We ran r²SCAN + T-matrix on substitutional Cr in cubic diamond (C) (q = +1, 1 unpaired spin) (remark: not checked against measurements; leaves out scattering by the defect's spin or reorientation; rough, as its electronic state depends on the k-points; sensitive to a small gap between the defect's levels) and found that its frequency of the lowest phonon-scattering resonance, sharp or broad, determined from scattering phase shifts is 5.8 THz.

We ran r²SCAN+rVV10 with HSE06 band edges on Sr replacing Hf in 1T-HfS<sub>2</sub> (P-3m1, No. 164) (remark: a further charge may be stable) and found that its lowest stable charge state q is -2 e.

We ran ωB97M-V/SMD//B3LYP-D4 on the aqueous cleavage of the Mo-O bond of MoO2(OH)-OMoO2OH (a cluster model of MoO3) by acid hydrolysis with H3O⁺ (1 further explicit water, etchant at 1 mol/L, hydrolysis) (remark: this method missed its lab check; in ωB97M-V/SMD it lies below a neighboring minimum, so is no barrier from that side; includes the metal's uptake of water; the metal may hold too few waters; with so few waters the separated reactants lie too high, so the etchant seems too reactive; forms with a further bridge, which can be much lower, were left out) and found that its transition-state Gibbs energy measured from the separated reactants, for breaking of the Mo-O bond and transfer of H, 25 °C is 52.8 kJ mol⁻¹.

When an ordered monolayer of the carboxylic acid C7H6O2 (R-COOH → RCOO* + ½ H2, R = phenyl) on unmodified niobium (110) (molecular coverage 5.21 nm⁻², 2 per periodic cell) is calculated with r²SCAN+rVV10 on rev-vdW-DF2 geometries (remark: this kind of calculation missed its lab check; such changes were mostly too negative; a carboxylate has bent over, and binds through its carbon too), the change in work function after coating (Δφ) is -1.16 eV.

When an intermediate of the gas-phase reaction Hf(CH3)2Cp2 + SiCl(OSiH3)3 → Hf(CH3)2CpCl + Si(OSiH3)3(cyclo[CHCHCHCHCH]) (singlet, whose only reacting bonds are the old Hf-C and the new Si-C; second reactant: a molecular model of a chloride; surface modeled: silica) is calculated with ωB97X-D3(BJ), the ΔS with respect to the free reactants at 298 K and 1 bar is -212.2 J/(mol K), the length of the additional H-Cl bond between the two reactants is 1.92 Å, the MBO of the extra H–Cl bond between the two reactants is 0.32 and the sum of Hirshfeld atomic charges Σq over the fragment from reactant 1 is 0.38 e.

We ran RPBE//rev-vdW-DF2 on the reaction Ru(EtCp)(dmpd)* + O* → Ru(CH3C(CH)CHC(CH2)CH3)(EtCp)* + OH* on Ru(10-15) precovered with 5.9 O per nm² (1.69 nm² cell, dmpd: 2,4-dimethylpentadienyl) (remark: the layer rearranges into a higher form than its reference, and a lower one may exist; the barrier may be far too high, as the path may not begin at the reactant's lowest pose; the search may have missed a lower arrangement of the layer) and found that its activation barrier with respect to the separately adsorbed reactants is 2.75 eV.

When gaseous SiH2(PMe3) (name: dihydrido(trimethylphosphine)silicon) is calculated with binary-encounter-Bethe (BEB) theory on G0W0 levels//ωB97X-D3(BJ) (remark: not checked against measurements), the total ionization cross section at an incident electron energy of 8 eV is 0.259 Å², the total ionization cross section at an incident electron energy of 10 eV is 1.17 Å², the total ionization cross section at an incident electron energy of 12 eV is 2.43 Å², the total ionization cross section at an incident electron energy of 15 eV is 4.57 Å², the total ionization cross section at an incident electron energy of 20 eV is 8.95 Å² and the total ionization cross section at an incident electron energy of 30 eV is 14.6 Å².

When the etch step (*O)2Si(OH)2 + H2O(g) → (*O)Si(OH)3 + *OH (H2O breaking the Si-O back bond, with a neighbouring group of the surface as the proton's relay; once the site has reacted with 1 H2O) on α-cristobalite SiO<sub>2</sub> cut along the (101) plane and hydroxylated to 4.9 Q³ Si–OH groups per nm² (simulation box with 1.63 nm² in-plane area) is calculated with r²SCAN+rVV10 (remark: not checked against measurements), the energy change on adsorption of the intact reactant (negative if bound) is -0.73 eV, the energy of reaction (infinitely separated reactants to product) is -0.14 eV and the product energy relative to the separated reactants at the best site found is -0.37 eV.

When an H atom (neighbours In at 1.87 Å (which has 4 O), In at 2.04 Å (5 O); nearest O at 2.41 and 2.62 Å) at interstitial H (charge -1; as H on metal; nearest metals In at 1.9 Å, In at 2.0 Å, In at 2.8 Å, Zn at 3.0 Å and In at 3.2 Å) in non-crystalline In-Zn oxide of metal composition In:Zn = 5:1 is calculated with HSE06 on r²SCAN geometries (remark: such values missed their lab check, which had only other elements; a learned potential made the glass; usually not the lowest form at this charge; includes a lasting rearrangement of the glass), the ²H quadrupole coupling constant C_Q is 0.058 MHz and the quadrupole asymmetry parameter η is 0.08.

When SiH<sub>2</sub>Cl<sub>2</sub>(ad) → SiH<sub>2</sub>Cl(ad) + Cl(ad) on Ni/Si-terminated NiSi(111) precovered with CH<sub>2</sub>CHCH<sub>2</sub> at 1.7 × 10¹⁴ cm⁻² (slab area 1.16 × 10⁻¹⁴ cm² per cell) is calculated with harmonic transition-state theory on optB88-vdW//rev-vdW-DF2 (remark: the same calculation in rev-vdW-DF2 missed its lab check on clean surfaces' barriers; any barrier to entering the layer is left out; the saddle is mainly another motion than the bond's breaking), the log10 of the unblocked reaction probability per gas-surface encounter at 300 °C (no blocking by the layer) is -1.2.

We ran ωB97M-V//ωB97X-D3(BJ) on the gas-phase ion-pair formation e⁻ + S(OH)(OtBu) → S(OH)⁻ + OtBu⁺ (rearranged) + e⁻ (remark: not checked against measurements) and found that its 0 K thermochemical threshold energy is 7.08 eV.

When a free-standing (010) film of 6 cation layers cut from brookite (Pbca) TiO2 (indexed on a 9.2 × 5.4 × 5.1 Å cell, with 2 H2O taken up on each face per 47 Å² cell) is calculated with LDA on r²SCAN+rVV10 geometries (remark: not checked against measurements; these methods wrongly put other TiO2 phases below rutile), the ΔE vs. bulk rutile (P42/mnm) + free H<sub>2</sub>O at 0 K is -8.4 meV per cation and the bulk energy difference ΔE (parent crystal minus P42/mnm rutile) is -31.7 meV per cation.